At the DFT (PBEsol) level, Ba2Ni3PdP8 (P-4m2) shows a volume of 18 Å³ per atom. According to HSE06 hybrid DFT, Pt₃ZnPbSb (P2₁/m) (remark: doubtful: it includes the strain energy of another functional's geometry) has an energy relative to the Amm2 order of -11.62 meV/atom.